First-principles data

* KGd2CuS4 (space group #63): r²SCAN hole effective mass along [100] 0.50 mₑ, hole effective mass along the c axis 1.8 mₑ, effective mass of holes in the b direction 8.3 mₑ
* BaAu(SeO3)2 (space group #15): r²SCAN O 2p PDOS per atom integrated over occupied states 4.8, mean energy of the filled oxygen 2p states measured from the valence band edge -3.90 eV
* Mg2VO2(BO3) (space group #55): r2SCAN+U average electron effective mass 5.70 mₑ
* Mg2AgGa (space group #123): r²SCAN intensity reflection coefficient at 450 nm 78 %, intensity reflection coefficient at 550 nm 81 %, intensity reflection coefficient at 633 nm 87 %, intensity reflection coefficient at 650 nm 88 %
* Zr3Cu2Zn (space group #227): r²SCAN volume 17.4 A^3/atom
* La2US5 (space group #62): r²SCAN S 3p PDOS per atom integrated over occupied states 4.5, mean energy of the filled sulfur 3p states measured from the valence band edge -3.04 eV
* Sr4SbSe2 (space group Cmcm): r2SCAN+rVV10 electron population outside the atomic regions per formula unit 0.32
* Rb2BiNpS4 (space group P2/m): r2SCAN+rVV10 total magnetic moment per atom 0.00 μB/atom
* VCoNi14 (space group Amm2): r²SCAN distance between the nearest cobalt and nickel atoms 2.45 Å, first-neighbor distance r(Ni–Ni) 2.45 Å, distance between the nearest vanadium and nickel atoms 2.46 Å
* Hf6CrRu5 (space group Immm): r2SCAN + spin-orbit coupling MAE/V 0.50 MJ/m³, magnetic anisotropy energy (MAE) 0.63 meV per magnetic atom, spin magnetization 0.09 T
* Tl2Mg3Br8 (space group #12): r2SCAN+rVV10 average Tl Bader charge 0.72 e, average Mg Bader charge 1.71 e, average Br Bader charge -0.82 e
* Nb6CoRu (space group #200): r2SCAN + spin-orbit coupling MAE/V 0.087 MJ/m³, magnetic anisotropy energy (MAE) 0.072 meV per magnetic atom
* CaLaCuS3 (space group #62): r²SCAN mean Bader atomic volume of calcium 13.7 Å3, mean Bader atomic volume of lanthanum 20.4 Å3, mean Bader atomic volume of copper 13.4 Å3, mean Bader atomic volume of sulfur 26.7 Å3
* SrLa3Al2 (space group Pmc21): r²SCAN (remark: metallic, and in good metals electrons carry most of the heat) B/G 1.94, longitudinal sound velocity vL 3.54 km/s, transverse acoustic velocity 1.95 km/s, average sound velocity 2.18 km/s, characteristic Debye temperature Θ 205 K, minimal lattice thermal conductivity (k_min) 0.41 W/m·K
* CaAg9Bi2 (space group #166): r²SCAN ε2^inter(3 eV) 8.4, ε2^inter(5 eV) 4.6
* CuAg4Au5 (space group P4/mmm): HSE06 calculated Eg 0.00 eV